DFT results

Compound, Functional, Remark, Result
isolated Sc atom in bulk Al subjected to −1.5 GPa at 550 °C, our DFT code (LDA), positive pressure is hydrostatic tension, solute–vacancy exchange barrier 0.821 eV; jump-rate prefactor 6.40 THz; impurity diffusion activation energy 1.75 eV; log₁₀[D_solute/(cm² s⁻¹)] -12.27
isolated Sb atom in bulk Ag subjected to −1.5 GPa at 400 °C, DFT-PBEsol, positive pressure is hydrostatic tension, solute–vacancy exchange barrier 0.525 eV; solute relaxation volume 6.74 Å^3
isolated Mg atom in bulk Al subjected to +0.6 GPa at 220 °C, our DFT code (LDA), positive pressure is hydrostatic tension, solute–vacancy exchange barrier 0.434 eV; solute relaxation volume 4.55 Å^3; jump-rate prefactor 5.34 THz; log₁₀[D_solute/(cm² s⁻¹)] -14.17
isolated Fe atom in bulk Al subjected to +1 GPa at 520 °C, our DFT code (LDA), positive pressure is hydrostatic tension, solute–vacancy exchange barrier 1.62 eV; jump-rate prefactor 3.19 THz; impurity diffusion activation energy 2.32 eV; log₁₀[D_solute/(cm² s⁻¹)] -16.61
isolated Pb atom in bulk Ag subjected to −0.8 GPa at 750 °C, DFT-PBEsol, positive pressure is hydrostatic tension, solute–vacancy exchange barrier 0.334 eV; jump-rate prefactor 1.63 THz
Zr in Al at 550 °C, DFT-PBEsol, -, solute–vacancy exchange barrier 1.04 eV; jump-rate prefactor 5.48 THz
Ge solute in Cu at T = 620 °C, VASP (PBE), -, solute–vacancy exchange barrier 0.471 eV; solute relaxation volume 4.47 Å^3; impurity diffusion activation energy 1.64 eV; log₁₀[D_solute/(cm² s⁻¹)] -11.02
Ag solute in Rh at T = 770 °C, our DFT code (LDA), -, solute–vacancy exchange barrier 1.15 eV; jump-rate prefactor 3.61 THz; impurity diffusion activation energy 3.92 eV; log₁₀[D_solute/(cm² s⁻¹)] -20.38
isolated Pb atom in bulk Cu subjected to −0.5 GPa at 340 °C, our DFT code (LDA), positive pressure is hydrostatic tension, solute–vacancy exchange barrier 0.210 eV; solute relaxation volume 13.6 Å^3; jump-rate prefactor 2.23 THz; log₁₀[D_solute/(cm² s⁻¹)] -15.06
Ni solute in Al at T = 550 °C, our DFT code (LDA), -, solute–vacancy exchange barrier 1.02 eV; jump-rate prefactor 1.12 THz; impurity diffusion activation energy 1.71 eV; log₁₀[D_solute/(cm² s⁻¹)] -12.75
Al solute in Cu at T = 650 °C, DFT-PBEsol, -, solute–vacancy exchange barrier 0.613 eV; solute relaxation volume 2.55 Å^3
isolated Sb atom in bulk Cu subjected to −1.5 GPa at 392 °C, DFT-PBEsol, positive pressure is hydrostatic tension, solute–vacancy exchange barrier 0.459 eV; solute relaxation volume 10.9 Å^3; jump-rate prefactor 3.22 THz